Simulation summary

- α-cristobalite SiO₂(101) surface with 4.9 single silanol groups per nm², band of the O-H stretch of weakly hydrogen-bonded OH bonded to Si (2 modes per cell) at the reacting site before the step O-H* + SiMe2(NMe2)2 → O-SiMe2(NMe2)* + HNMe2, 1.6 nm² cell: r2SCAN+rVV10 (remark: such values missed their lab check in r2SCAN+rVV10) intensity-weighted band center in the harmonic approximation 3697 1/cm, harmonic frequency with H replaced by D 2693 1/cm
- diamond cubic Si (Fd3̄m), substitutional N impurity complexed with a substitutional Au impurity, charge -1, Cs symmetry, local vibrational mode: the 2nd highest of 2: RPBE at r2SCAN's lattice harmonic mode frequency ω (64-site supercell, Brillouin zone sampled at one point) 623 1/cm